First-principles data

With r²SCAN, we obtain for intermetallic SrVBi$_2$ [I4/mmm] a D(E) averaged from about 0.2 eV below to about 0.2 eV above E$_F$ of 0.350 states/eV per atom, a spin polarization around the Fermi energy of 78.00 % and a highest spin magnetic moment among all atomic sites of 2.721 μB.
With GGA-PBEsol, we obtain for PdNi3GeSi3 [Pm] a D(E) averaged from about 0.2 eV below to about 0.2 eV above E$_F$ of 0.265 states/eV per atom.
Calculations on VPtSe2Te2 [P2/m] with rev-vdW-DF2 yield a D(E) averaged from about 0.2 eV below to about 0.2 eV above E$_F$ of 0.592 states/eV per atom, a spin polarization around the Fermi energy of 45.22 % and a highest spin magnetic moment among all atomic sites of 1.485 μB.
Calculations on intermetallic PtSn$_4$ [P4/nbm] (using the PtPb$_4$ cell parameters) with GGA-PBE (remark: doubtful) yield a D(E) averaged from about 0.2 eV below to about 0.2 eV above E$_F$ of 0.451 states/eV per atom.
With revPBE, we obtain for D022 Ni$_3$Ta [I4/mmm] a D(E) averaged from about 0.2 eV below to about 0.2 eV above E$_F$ of 0.377 states/eV per atom and a mean magnitude of the group velocity on the Fermi surface of 4.344 10⁵ m/s.
Calculations on LiCoO2 [P4/mmm, tetragonal] with GGA-PBE (remark: doubtful) yield a D(E) averaged from about 0.2 eV below to about 0.2 eV above E$_F$ of 0.656 states/eV per atom.
Calculations on SnGeSi [P3m1] (+2.4% strain applied along the [0001] axis) with optB88-vdW yield a D(E) averaged from about 0.2 eV below to about 0.2 eV above E$_F$ of 0.066 states/eV per atom, an energy relative to the unstrained structure of 5.043 meV atom⁻¹ and a stress along the uniaxial loading direction (positive for tension) of 2.484 GPa.
Calculations on intermetallic LaPd$_2$Ga$_3$ [P6/mmm] with GGA-PBEsol yield a D(E) averaged from about 0.2 eV below to about 0.2 eV above E$_F$ of 0.405 states/eV per atom.
With WC, we obtain for the potassium bismuth oxide KBiO$_2$ [P6$_3$/mmc] (remark: doubtful) a D(E) averaged from about 0.2 eV below to about 0.2 eV above E$_F$ of 0.073 states/eV per atom.
Calculations on ordered W$_{0.5}$Mo$_{0.5}$IrCo$_2$ [Amm2] (+3.6% [001]/[100] shear strain) with GGA-PBEsol yield a D(E) averaged from about 0.2 eV below to about 0.2 eV above E$_F$ of 0.793 states/eV per atom, a spin polarization around the Fermi energy of 7.43 %, a highest spin magnetic moment among all atomic sites of 0.530 μB, an energy relative to the unstrained structure of 6.524 meV atom⁻¹ and a σ$_{shear}$ of 4.684 GPa.
With r²SCAN, we obtain for L12 Ni3Pt [Pm-3m] a D(E) averaged from about 0.2 eV below to about 0.2 eV above E$_F$ of 1.267 states/eV per atom, a mean magnitude of the group velocity on the Fermi surface of 2.881 10⁵ m/s, a spin polarization around the Fermi energy of -75.26 % and a highest spin magnetic moment among all atomic sites of 0.870 μB.
Calculations on the strontium titanium tantalum oxide Sr$_2$TiTaO$_6$ [P4/mmm] (+1.5% strain applied along the [100] axis) with WC yield a D(E) averaged from about 0.2 eV below to about 0.2 eV above E$_F$ of 0.202 states/eV per atom, an energy relative to the unstrained structure of 2.874 meV atom⁻¹ and a stress along the uniaxial loading direction (positive for tension) of 4.799 GPa.
With r2SCAN+D4, we obtain for HgAl5 [P-6m2] a D(E) averaged from about 0.2 eV below to about 0.2 eV above E$_F$ of 0.388 states/eV per atom.
With LDA, we obtain for a sheet of CuO a D(E) averaged from about 0.2 eV below to about 0.2 eV above E$_F$ of 0.433 states/eV per atom.
With r2SCAN+rVV10, we obtain for CaBeTiPb2 [P4/nmm] a D(E) averaged from about 0.2 eV below to about 0.2 eV above E$_F$ of 0.333 states/eV per atom, a spin polarization around the Fermi energy of -14.77 % and a highest spin magnetic moment among all atomic sites of 1.299 μB.
Calculations on the manganese zinc sulfide Mn$_2$ZnS$_3$ [Immm] (+3% strain applied along the [001] axis) with GGA-PBEsol (remark: not the ground state) yield a D(E) averaged from about 0.2 eV below to about 0.2 eV above E$_F$ of 0.534 states/eV per atom, a spin polarization around the Fermi energy of -16.86 %, a highest spin magnetic moment among all atomic sites of 3.813 μB, an energy relative to the unstrained structure of 4.441 meV atom⁻¹ and a stress along the uniaxial loading direction (positive for tension) of 3.067 GPa.